First-principles data

Task: estimate the r2SCAN with HSE06 band edges result for a platinum vacancy in Mg1 O6 Pd1 Pt2 (space group Cmmm).
Answer: 0–0 transition energy for hole capture starting from charge state -3 1.43 eV, lattice reorganization energy λ (h⁺ capture, initial q = -3) 0.11 eV, free-to-bound emission peak (radiative hole capture, initial q = -3) 1.32 eV and PL FWHM (300 K, hole capture, initial charge -3) 0.18 eV